Computed values

compound  space group  system  functional  remark  result
TiPt3SSe7  Pm, No. 6  bromine at the selenium position (site 6 of 7), Br doping level: 14.3%  r2SCAN+rVV10  -  density of states within about 0.4 eV of the Fermi energy 0.317 states/eV per atom
ordered CdTe0.25Se0.75  P-43m, No. 215  -  GGA-PBE  -  modulus of rigidity (Hill average) 14.78 GPa; E_VRH 39.75 GPa; ΔH_mix relative to CdTe (F-43m) and CdSe (F-43m) 10.40 meV atom⁻¹; Hill-averaged Poisson ratio 0.345; longitudinal wave velocity of the polycrystalline aggregate 3.388 km s⁻¹; transverse wave speed c_T in a polycrystalline solid 1.648 km s⁻¹
ordered Mg0.8Cd0.2Se  R3m, No. 160  (11-20) slab, slab thickness = 4.3 Å  GGA-PBE  -  valence band maximum below the vacuum level 6.3 eV
Bi2Sb4Se6Te3  -  sulfur at the selenium position (next to 3 Sb) in a sheet, sublattice concentration 1/12  GGA-PBE  -  lattice parameter a 4.182 Å; unit-cell edge length b 11.07 Å; geometric thickness (center to center of the outermost atoms) 7.292 Å; ⟨d⟩ from the doped site to its 3 NNs 2.693 Å; change in the in-plane area per atom -0.364 %
Zn2GaAl3O8  R-3m  neutral Zn vacancy, 28-atom cell  GGA-PBE  -  net magnetic moment of the simulation cell (spin only) 2 μB; largest local magnetic moment (spin contribution) 0.385 μB
TiWCP  R3m  Cl substituting for P, 1 in 7  LDA  -  density of states within about 0.4 eV of the Fermi energy 0.476 states/eV per atom
BaPbS2O8  Pmc21, No. 26  neutral sulfur vacancy (site 2 of 2), vs. pure elements, 24 atoms/cell  GGA-PBE  -  E_form 8.5 eV
ordered Cs2Na0.5Li0.5SbCl6  I4/mmm, No. 139  -  MACE-MPA-0 (machine-learned potential)  -  modulus of rigidity (Hill average) 9.54 GPa; E_VRH 23.72 GPa; ω_max(Γ) of the simulation cell 283.8 cm^-1; ΔH_mix relative to Cs2LiSbCl6 (P4/mmm) and Cs2NaSbCl6 (P4/mmm) -3.977 meV atom⁻¹
ordered Ba0.5Sr0.5TiO3  P4mm, No. 99  neutral oxygen vacancy (site 2 of 4), 30 atoms per supercell  GGA-PBEsol  doubtful: the moment doesn't fit the electron count, so bands are partly filled on this k-mesh  net magnetic moment of the simulation cell (spin only) 1.068 μB; largest local magnetic moment (spin contribution) 0.117 μB
nickel hydride  -  thin (001)-oriented layer, with a thickness of about 7 Å  GGA-PBE  -  electron work function 4.8 eV
W2MoS5Se  Cm, No. 8  free-standing 2D crystal, layer count 1  GGA-PBE  -  calculated energy gap 1.7 eV
ZrTiCS  R3m, No. 160  (11-20) slab, slab thickness = 8.4 Å  vdW-DF-cx  -  calculated energy gap 0.0 eV
LaY3Zr4O14  R-3m  -  GGA-PBE  -  ΔH_mix relative to La2Zr2O7 (Fd-3m) and Y2Zr2O7 (Fd-3m) 3.110 meV atom⁻¹
alumina  -  thin (0001)-oriented layer, approx. thickness 13 Å, Sc instead of the outermost Al  GGA-PBEsol  -  ⟨d_NN⟩ 1.851 Å; geometric thickness (center to center of the outermost atoms) 12.18 Å; first-neighbor distance from a substitutional site to the film's host atoms 1.882 Å
Co2RhIr  Pmm2  -  PET-OMat-S (machine-learned potential)  -  K_0 160 GPa
NiSb2  -  (100) film, about 10 Å thick  GGA-PBE  -  density of states within about 0.2 eV of the Fermi energy 0.352 states/eV per atom